OV⁰ in 3C-SiC by VASP (PBE, k-mesh) -> zero-phonon line 1.070 eV, radiative decay lifetime 66.8 ns, Stark dipole (z component) -1.16 D